Calculations on AlH(Me-amd) adsorbed on Al/Cu-terminated η2-CuAl(001) (axes b < c < a) (Me-amd: N,N'-dimethylacetamidinate) with RPBE//rev-vdW-DF2 (remark: the same calculation in rev-vdW-DF2 missed its lab check) yield a formation energy referenced to solid Al and gas-phase CH4, NH3 and H2 of 4.07 eV.